| formula | case | method | remark | core-level Al 2p binding-energy shift (relative to the mean line inside the Al0.25Ga0.75N without the defect) [eV] |
|---|---|---|---|---|
| Al2O3 layer on the (0001) surface of Al0.25Ga0.75N | Al atom (bonded to 3 N at 1.81 to 1.82 Å; 2.4 Å from the defect's centre; 5.9 Å into the Al0.25Ga0.75N from the interface at the Ga face (0001) of Al0.25Ga0.75N) at an N vacancy (charge +3; 6.1 Å into the Al0.25Ga0.75N from the interface at the N face (000-1) of Al0.25Ga0.75N) in a stack | r2SCAN ΔSCF on HSE06 geometries | atoms' shifts narrowly missed their lab check; one small model of the interface; the glass has partly ordered; the frozen core made Al's shifts 12% off in test molecules | 1.77 |